Calculated properties

[r²SCAN ΔSCF on r²SCAN+rVV10 geometries] clean (101)-oriented anatase-type TiO2 surface, surface Ti atom (bonded to 5 O, and to N of the adsorbate; 0.7 Å below the adsorbate-free surface's top heavy atom) beside intact adsorbed HNMe2, surface coverage 0.86 nm⁻² (remark: its calibration, in a metal, may not carry over; less sure for a transition metal in a compound): E_B(Ti 2p3/2) (adsorbate-free surface E_vac = 0, calibrated to one experimental line) = 463.33 eV
[DFT (r2SCAN)] hafnon (HfSiO4), Gd on the Si site (Gd_{Si}): non-4f unpaired-electron count for net charge +3 = 0.0, non-4f unpaired-electron count for net charge +2 = 1, non-4f unpaired-electron count for net charge +1 = 0.0, non-4f unpaired-electron count for net charge 0 = 1, non-4f unpaired-electron count for net charge -1 = 0.0
[harmonic transition-state theory on rev-vdW-DF2] the reaction Al(N(CH3)2)(Me-amd)* → Al(N(CH3)2)* + Me-amd* on Al-terminated NiAl(100), Me-amd: N,N'-dimethylacetamidinate (remark: this method missed its lab check on barriers): log10 of the rate constant of the forward reaction in s⁻¹ at 200 °C = 8.3, log10 of the rate constant of the forward reaction in s⁻¹ at 300 °C = 9.5, log10 of the rate constant of the forward reaction in s⁻¹ at 400 °C = 10.3, log10(k_rev/s⁻¹) at 300 °C, per site at unit coverages = 6.6
[DFT (r2SCAN)] amorphous indium gallium zinc oxide with an atomic ratio of In:Ga:Zn = 1:4:1, O atom (bonded to 1 In, 2 Ga and 1 Zn; 2.57 Å from the defect) at an O vacancy (charge +2; the missing O was bonded to 1 In, 2 Ga and 1 Zn; nearest metals Ga at 1.9 Å, Zn at 2.2 Å, In at 2.3 Å, Ga at 2.4 Å and Ga at 3.5 Å) (remark: not checked against measurements; a learned potential made the glass; includes a lasting rearrangement of the glass; without the cell's charged background, about 0.2 eV higher per unit of positive charge; with the core hole its sign may differ): initial-state ΔBE(O 1s) vs. the O mean in the defect-free film = 0.24 eV, change in the atom's initial-state O 1s binding energy on introducing the defect = 0.18 eV
[DFT (r2SCAN)] a C dangling bond (backed by three Si) near the interface of SiO2 on the polar faces of 4H-SiC (model 3), 0.7 Å into the 4H-SiC from interface 2, the C face, (000-1), of 4H-SiC against SiO2, total charge 0, reaction: C-H → bare C + H in a nearby bond (remark: one path at one site in one model; the bonds that change differ from those named; only H's modes are counted; the same calculation in HSE06 missed its lab check): ZPE correction to the forward barrier (H) = -0.139 eV, zero-point vibrational energy (ZPVE) correction to the forward barrier height, deuterium case = -0.098 eV, zero-point energy correction to the reverse barrier for hydrogen = -0.128 eV, zero-point energy correction to the reverse barrier for deuterium = -0.091 eV, zero-point energy of the products minus that of the reactants, with hydrogen = -0.010 eV, zero-point energy correction to the reaction energy, with deuterium = -0.007 eV
[r²SCAN on r²SCAN+rVV10 geometries] adsorbate-free Ir (111) facet, C atom (in C8H20N2Si; bonded to 3 H and C; one of 4 alike) of reacted SiH2(NEt2)2 (split into C8H20N2Si (on Ir) and 2 × H (on Ir)), surface coverage 0.63 nm⁻² (remark: other products may be lower): initial-state Bader charge of C (no core hole) = 0.05 e, initial-state ΔBE(C 1s) range across like atoms (max − min) = 0.41 eV
[r²SCAN ΔSCF on r²SCAN+rVV10 geometries] (111)-oriented TiN with O on every N site of the next growth layer and H attached to one of every three such O atoms, C atom (bonded to 2 F, and to O and Ti of the surface) of intact adsorbed CF2, surface coverage 1.08 nm⁻² (remark: not checked against measurements; an idealized termination; at best metastable, as a reacted form is lower): XPS chemical shift of C 1s vs. C bonded to 2 F in CF2(g) (adsorbate-free surface work function added) = -5.90 eV, C 1s binding-energy shift excluding final-state relaxation, with the pre-adsorption surface work function added (reference: C bonded to 2 F in gas-phase CF2) = -1.19 eV, final-state (FS) term of the C 1s CLS (ref. C bound to 2 F in CF2 gas, adsorbate-free surface WF added) = -4.71 eV
[ωB97M-V/SMD//B3LYP-D4] H3O⁺-promoted hydrolysis of the Si–N bond of the Si3N4 model cluster Si(NH2)3-NH2 in water, no further explicit solvent waters, etchant at 1 M, associative pathway (remark: this method missed its lab check; with so few waters the separated reactants lie too high, so the etchant seems too reactive): electronic energy of the entrance-channel complex relative to the separated-reactant asymptote = -130.9 kJ mol⁻¹, ΔE_elec of TS1 (Si–O formation, H transfer) vs. separated reactants = -75.8 kJ mol⁻¹, electronic energy of the adduct intermediate relative to the separated reactants = -214.1 kJ mol⁻¹, electronic energy of TS2 (Si-N bond cleavage) relative to the separated reactants = -165.4 kJ mol⁻¹, electronic energy of the product complex relative to the isolated reactants = -188.8 kJ mol⁻¹
[PBEsol on HSE06 geometries] cubic Y2O3, N on the O site next to Si on the Y site (N_{O}–Si_{Y}), charge +3, spin 1/2, on the Y site with 6 O at a mean 2.28 Å, about C1 symmetry, nucleus: Si with 3 O at 1.64 to 1.66 Å and 1 N at 1.81 Å, part of the defect, 1.81 Å from the atom with the most spin (remark: the isotropic part lacks core polarization): isotropic part of the ²⁹Si hyperfine tensor = 23.7 MHz, ²⁹Si dipolar hyperfine coupling T (A∥ = a_iso + 2T) = 0.42 MHz
[RPBE] V_O near the SiO2/Si0.5Ge0.5(001) interface, Si0.5Ge0.5 strained to Si, 2.0 Å into the amorphous SiO2 from interface 1, total charge 0, reaction: Si-Si + HF → Si-F + H-Si (remark: one path at one site in one model; an end point may not be fully relaxed; more than one step, with one saddle converged; not checked against measurements): apparent reaction barrier measured from the isolated neutral site and gaseous HF = 1.52 eV
[rev-vdW-DF2] formation of SiH3SiHSiH3* and H* from Si3H8* on the Ni/Si-terminated NiSi(111) slab with Cl preadsorbed at an areal density of 6.9 nm⁻², surface cell area 1.16 nm² (remark: this method missed its lab check on clean surfaces' barriers; an adsorbed state may be short-lived; no saddle was found on the path): maximum energy along the proposed reaction path, relative to the adsorbed reactant = 0.87 eV
[PBEsol on r²SCAN geometries] SiC (P63mc), Li interstitial at a 1SSF(4,2) on (0001), 6H polytype, Zhdanov stacking sequence running towards the silicon face, in the +1 charge state (remark: not checked against measurements): segregation energy at the lowest site near the fault centre, negative if bound, from the lower-energy side of the polar fault = 0.000 eV
[DD-r²SCAN] diamond cubic Si (Fd-3m), substitutional Ag atom next to interstitial H (Ag_{Si}–H_{i}), energetically preferred configuration in each charge state: min eig(P_ij), elastic dipole tensor, q = -1, E_F − E_VBM = 0 (positive for expansion) = 0.4 eV, intermediate principal component of the defect elastic dipole in charge state -1, Fermi energy at the valence-band maximum, positive for a defect that expands the host = 5.8 eV, largest principal value of the elastic dipole tensor in charge state -1 with the Fermi level at the VBM (positive for lattice expansion) = 10.6 eV
[rev-vdW-DF2] bare Ga2O3(010) in its β phase, ordered monolayer of the carboxylic acid C19H38O2 (R-COOH → RCOO* + H*, R = octadecyl, H* on a surface anion), 2.91 × 10¹⁴ molecules/cm², 2 per cell (remark: this kind of calculation missed its lab check; such changes were mostly too negative): coating-induced vacuum level shift without band bending = -1.51 eV
[HSE06+D3(BJ)] an O vacancy near the interface of amorphous Al2O3 on SnO(001), 2.8 Å into the SnO from interface 2, at a site bonded to 4 Sn (remark: one site in one model; one charge is only metastable; this method missed its lab check): energy of the +1/0 transition level relative to the valence-band edge of SnO = -0.01 eV, trap level (+1/0) below E_C of SnO = 0.25 eV, (+1/0) charge transition level above the VBM of amorphous Al2O3 = 3.29 eV, (+1/0) charge transition level below the CBM of amorphous Al2O3 = 2.15 eV
[optB88-vdW on rev-vdW-DF2 geometries] clean TiC(100) surface, ordered monolayer of the thiol C10H5F17S (R-SH → RS* + ½ H2, R = 1H,1H,2H,2H-perfluorodecyl) (remark: this kind of calculation missed its lab check): molecular areal density of lowest energy per molecule (candidates 2.68, 3.06 and 3.57) = 2.68 molecules/nm²